crystal	space group	case	theory	remark	result	experiment
α-Fe$_2$O$_3$	R$\bar{3}$c	-	PBEsol	-	density of states within about 0.2 eV of the Fermi level 0.791 states/eV per atom; spin polarisation near the Fermi level -98.29 %; largest spin moment on one atom 0.864 μB	ordered moment 4.9 μB (α, for Fe)
RhAuPb$_4$ (100) surface	I422	13.9 Å slab	PBE	-	density of states within about 0.2 eV of the Fermi level 0.505 states/eV per atom	-
bcc W (110) surface	-	8.9 Å slab	r²SCAN	-	density of states within about 0.2 eV of the Fermi level 0.654 states/eV per atom	-
Ti	P6/mmm	(10-10) surface, 5.1 Å film	LDA	-	density of states within about 0.2 eV of the Fermi level 1.706 states/eV per atom	-
C54 TiSi2	Fddd	-	PBE	-	density of states within about 0.2 eV of the Fermi level 0.364 states/eV per atom	-
HfTiSi$_2$ (010) surface	P2$_1$/m	3.7 Å slab	PBEsol	-	density of states within about 0.2 eV of the Fermi level 0.736 states/eV per atom	-
L10 NiPt (110) surface	-	3.8 Å slab	LDA	-	density of states within about 0.2 eV of the Fermi level 1.770 states/eV per atom; spin polarisation near the Fermi level -58.27 %; largest spin moment on one atom 0.829 μB	-
BaPtSi3	I4mm	(100) surface, 8.8 Å film	r²SCAN	-	density of states within about 0.2 eV of the Fermi level 0.396 states/eV per atom	-
EuZn$_2$PAs (11$\bar{2}$0) surface	P3m1	8.2 Å slab	PBEsol	doubtful	density of states within about 0.2 eV of the Fermi level 0.264 states/eV per atom	-
ZrTiSi2	Pmn21	(010) surface, 20.1 Å film	PBE+rVV10L	-	density of states within about 0.2 eV of the Fermi level 0.489 states/eV per atom	-
MnVC$_2$ (11$\bar{2}$0) surface	P$\bar{6}$m2	8.0 Å slab	LDA	doubtful	density of states within about 0.2 eV of the Fermi level 0.609 states/eV per atom	-
TiSi	-	slab cut parallel to the (100) plane, approximately 10 Å thick	PBEsol	-	density of states within about 0.2 eV of the Fermi level 0.575 states/eV per atom	-